{"formula": "Hf2Si2O5N2 glass", "case": "reaction Si-O + HF → Si-F + H-O of one molecule with one Si-O bond, at one 1.59 Å bond picked as typical, with the attacked Si bonded to 2 O and 2 N, and the leaving O to 1 Si and 1 Hf at an angle of 171° to the bond", "xc": "rev-vdW-DF2 on r2SCAN+rVV10 geometries", "remark": "the same calculation in r2SCAN+rVV10 missed its lab check on reaction energies; a learned potential made the glass; other bonds change too; the search is unsure in glasses with a metal; the attacked bond doesn't fully break", "reaction energy relative to the gas-phase molecule and the pristine glass (negative = exothermic) [eV]": -0.35}
{"formula": "amorphous Al2O3 with 7.2 OH/nm²", "case": "MoO2Cl2 adsorbed on a full inhibitor layer of butyltrihydroxysilane (bound by Si(nBu)(OH)3 + OH* → SiC4H11O3* + H2O; 3.6 per nm²), less one molecule per cell,, cell footprint 1.11 nm², gas pressure set to 10 Pa", "xc": "transition-state theory on ωB97M-V//r2SCAN+rVV10", "remark": "not checked against measurements; one patch of a glass that a learned potential made; the reference layer relaxed to a lower form; the slab has a lower form; with estimated vibrations", "log10(equilibrium coverage) of the molecularly adsorbed species at 400 °C, as a fraction of sites and with reactions neglected": -7.2}
{"formula": "H2(ads) on (Al,Sc)-terminated Al3Sc(111) with preadsorbed Al (13.8 nm⁻²)", "case": "surface cell area 1.16 nm²", "xc": "RPBE//rev-vdW-DF2", "remark": "the same calculation in rev-vdW-DF2 missed its lab check on clean surfaces", "adsorption energy E_ads (negative = bound) [eV]": 0.01}
{"formula": "polar orthorhombic (Pca21) Hf0.5Zr0.5O2 with Y on 6.25% of the cation sites and compensating vacancies on 1.56% of the O sites", "case": "(111) film at 0% biaxial strain, one quasi-random Hf15Zr15Y2O63 cell, uniform polarization reversal with oxygen crossing the cation planes, through Pbcm", "xc": "DFT (PBEsol)", "remark": "not checked against measurements", "energy barrier for polarization reversal [meV per formula unit]": 150.0, "energy of the switched state relative to the initial state, with the dopant sites unchanged [meV per formula unit]": 3.3, "half of the polarisation reversal 2P_s along the c-axis [μC/cm²]": 66.4}
{"formula": "gas-phase reaction SO2(OH)⁻ → SO2 + OH⁻", "xc": "ωB97M-V//ωB97X-D3(BJ)", "remark": "not checked against measurements", "ΔE of dissociation at 0 K [eV]": 2.70}
{"formula": "single Rh adatom on the fcc Rh (210) surface", "case": "ideal truncation of the bulk crystal", "xc": "RPBE", "remark": "not checked against measurements; this ideal face wouldn't be stable in equilibrium", "formation energy referenced to the bulk [eV]": -0.08}
{"formula": "bare Mo(110)", "case": "surface Mo atom (bonded to 10 Mo, and to S of the adsorbate; level with the adsorbate-free surface's top heavy atom; one of 3 alike) beside reacted HexSH (split into C6H13S (on Mo) and H (on Mo)), coverage 0.89 per nm²", "xc": "r2SCAN+rVV10", "remark": "other products may be lower", "minimum bond distance r_min(Mo–Mo) [Å]": 2.66, "longest Mo–Mo bond [Å]": 3.28, "Mo–S bond length to the adsorbate [Å]": 2.40}
{"formula": "hydroxylated (101) surface of α-cristobalite SiO2, 4.9 OH nm⁻², all single silanols", "case": "reaction O-SiMe3* + SiH(NMe2)3 → O-SiH(NMe2)2* + SiMe3(NMe2) (inhibitor's displacement; following O-H* + SiMe3(NMe2) → O-SiMe3* + HNMe2; the grafted Si is bonded to one O of the surface), 1.63 nm² surface cell", "xc": "rev-vdW-DF2//r2SCAN+rVV10", "remark": "not checked against measurements", "binding energy before reaction (negative if bound) [eV]": -0.91, "energy of the separated products relative to the separated reactants [eV]": 0.03, "reaction energy at the most stable site found, from separated reactants to separated products [eV]": -0.20, "product-complex energy relative to the separated reactants (products adsorbed, not yet desorbed) [eV]": -0.44, "E_des (product) [eV]": 0.48}
{"formula": "flat, uncovered fcc-Ir(111) surface without adsorbates", "case": "surface cell area 102 Å²", "xc": "LAK + Boltzmann transport", "remark": "the same calculation in r2SCAN missed its lab check", "diffuse scattering fraction 1 - p (0 for specular scattering)": 0.478, "dρ/d(1/t) per surface in the thick-film limit [μΩ cm nm]": 2.83, "1 - p, unrelaxed (0 for a specular surface)": 0.482, "(ρ − ρ_bulk)·d per surface of a thick film in the fully diffuse limit [μΩ cm nm]": 5.92}
{"formula": "beta-Ga2O3", "case": "O(i)-Si(Ga), charge +1, on the Ga site with 4 O at 1.84 to 1.87 Å and the O site with 3 Ga at 1.84 to 1.94 Å, atom: O with 1 O at 1.44 Å and 1 Si at 1.65 Å, part of the defect", "xc": "HSE06 ΔSCF on r2SCAN geometries", "remark": "such values missed their lab check", "O 1s binding energy minus its site-averaged value in the defect-free lattice [eV]": 2.64}
{"formula": "SiMe2Cl2 adsorbed on Ru(0001), with a quarter layer of O in hcp hollows (2×2)", "case": "not dissociated, surface concentration 0.99E14 cm-2", "xc": "r2SCAN+rVV10", "remark": "at best metastable, as a reacted form is lower in r2SCAN+rVV10", "surface deformation energy [eV]": 0.03, "deformation energy of the adsorbate [eV]": 0.08, "interaction energy of the deformed adsorbate and surface [eV]": -1.06, "E_ads,nl (nonlocal dispersion part of the adsorption energy) [eV]": -0.49}
{"formula": "N dangling bond (backed by two Si) near the interface of Si4O5N2 on Si(001)", "case": "3.7 Å into the amorphous Si4O5N2 from interface 2, total charge 0, reaction: N-H + H′2 → N-H′ + HH′", "xc": "r2SCAN+rVV10", "remark": "one path at one site in one model; not checked against measurements", "Ea (forward) [eV]": 3.25, "reverse reaction barrier [eV]": 3.12, "energy of the final state relative to the initial state [eV]": 0.13}
{"formula": "fluorinated silicate glass (SiOF) containing 7 at.% F (Si36F8O68 cell)", "case": "reaction Si-F + H2 → Si-H + HF of one molecule with one Si-F bond, for one representative 1.58 Å bond, attacked Si with Si–F 1.58 Å and Si–O 1.61, 1.61 and 1.61 Å, leaving F bonded to 1 Si", "xc": "r2SCAN+rVV10", "remark": "this method missed its lab check on reaction energies; the glass is a bond-switching model", "Gibbs free energy of reaction at 25 °C with the byproduct released to the gas phase and each gas at 1 bar [eV]": 1.50, "Gibbs free energy of reaction at 400 °C with the byproduct released to the gas phase and each gas at 1 bar [eV]": 1.42, "Gibbs free energy of reaction at 900 °C with the byproduct released to the gas phase and each gas at 1 bar [eV]": 1.34}
{"formula": "amorphous multicomponent oxide with In, Ga and Zn cations in a mole ratio of 1:3:2", "case": "In atom (bonded to 5 O; 3.51 Å from the defect) at an O vacancy (charge 0; the missing O was bonded to 1 In and 2 Ga; nearest metals Ga at 1.5 Å, Ga at 1.6 Å, In at 2.7 Å, Zn at 3.3 Å and In at 3.5 Å)", "xc": "LAK on r2SCAN geometries", "remark": "such values missed their lab check, which had only other elements; a learned potential made the glass", "indium-115 quadrupolar coupling C_Q [MHz]": -217}
{"formula": "aqueous cleavage of the Si-H bond of Si-H at a corner of a ten-atom cage cut from silicon and capped with H, as on a (111) face (a cluster model of silicon) by F⁻", "case": "3 extra explicit H2O, [etchant] = 1 M, associative pathway", "xc": "PBE0-D3(BJ)/SMD//B3LYP-D4", "remark": "this method missed its lab check", "free energy of the product complex with respect to the isolated reactants at 25 °C [kJ/mol]": 13.9}
{"formula": "a-InGaZnO4 obtained at a quenching rate of 270 K ps⁻¹", "case": "O atom (bonded to 1 In, 2 Ga and 1 Zn; 3.85 Å from the defect) at an O vacancy holding one H (charge +1; as H on metal; the missing O was bonded to 2 In, 1 Ga and 1 Zn; nearest metals In at 2.0 Å, Zn at 2.2 Å, In at 2.8 Å, Ga at 3.3 Å and Ga at 3.5 Å)", "xc": "r2SCAN meta-GGA", "remark": "such values missed their lab check; a learned potential made the glass; includes a lasting rearrangement of the glass", "¹⁷O C_Q [MHz]": 3.01, "EFG asymmetry parameter η": 0.44}
{"formula": "trigonal Te", "sg": "P3_121", "case": "H(Te) center", "xc": "r2SCAN+rVV10 with HSE06 band edges", "remark": "this method missed its lab check", "highest thermodynamically stable charge state [e]": 1, "lowest stable defect charge state [e]": -1}
{"formula": "Sc-doped wurtzite AlN with Sc on 33.3% of cation sites", "case": "(0001) epitaxial film, +2% biaxial strain, alloy modeled by one Al32Sc16N48 SQS", "xc": "r2SCAN meta-GGA", "remark": "not checked against measurements", "a lattice parameter [Å]": 3.329, "c-axis length [Å]": 4.880}
{"formula": "initially clean Cu(110) after adsorption of 8.4 I atoms per nm²", "case": "0.72 nm² surface cell", "xc": "r2SCAN+rVV10", "remark": "a rebuilt layer, which a real surface needn't reach; this method missed its lab check on level shifts", "surface work function [eV]": 5.20, "change in surface work function compared with the surface before modification [eV]": 0.66}
{"formula": "fully strained Al0.25Ga0.75N epilayer on GaN(0001)", "case": "N atom (bonded to 1 Al at 1.90 Å and 3 Ga at 1.95 Å; 0.9 Å into the GaN from the interface at the N face (000-1) of GaN) in a stack", "xc": "HSE06 ΔSCF", "remark": "atoms' shifts narrowly missed their lab check; one small model of the interface; the alloy is an ordered stand-in", "N 1s chemical shift from the average binding energy in the bulk-like region of the GaN [eV]": -0.12}
{"formula": "beta-SiC", "case": "Cd(Si) center, charge state +1, 3 unpaired electrons, free-carrier scattering neglected, defect concentration 1 × 10²⁰ cm⁻³", "xc": "PBEsol (partly with r2SCAN force constants) + T-matrix and Boltzmann transport", "remark": "the same calculation in r2SCAN missed its lab check on dopants that give free carriers; the defect's scattering is probably a little low; leaves out scattering by the defect's spin or reorientation; may not be converged in the phonon mesh; from a small supercell, whose images affect the defect strongly; sensitive to a small gap between the defect's levels", "κph at T = 200 K [W/(m K)]": 230, "κph at T = 400 K [W/(m K)]": 145, "κph at T = 600 K [W/(m K)]": 107}
{"formula": "gaseous InCl(OH)⁺", "case": "singlet, cation of: chloro(hydroxo)indium", "xc": "ωB97X-D3(BJ)", "Hirshfeld charge q(In) [e]": 1.11, "Hirshfeld charge q(Cl) [e]": -0.01, "sum of Hirshfeld atomic charges over the OH ligand [e]": -0.10}
{"formula": "O vacancy in the vicinity of the a-InGaZnO4/a-SiO2 interface", "case": "6.3 Å into the amorphous InGaZnO4 from interface 2, total charge 0, reaction: the O vacancy + H2 → 2 H on its cations", "xc": "r2SCAN + transition-state theory with a kT/h prefactor", "remark": "one path at one site in one model; the products have a lower arrangement; not checked against measurements", "log10(k_reverse [s⁻¹]) at 125 °C, incl. ZPE": 5.0, "log10(k_reverse [s⁻¹]) at 400 °C, incl. ZPE": 8.4}
{"formula": "isolated system of one neutral oxygen atom and one neutral platinum atom", "case": "lowest state found, referenced to the free atoms", "xc": "scalar-relativistic Hartree-Fock", "remark": "not checked against measurements; lacks spin-orbit coupling, which matters here", "potential energy of interaction with the atoms 1.4 Å apart [eV]": 4.005, "potential energy of interaction with the atoms 1.5 Å apart [eV]": 1.431}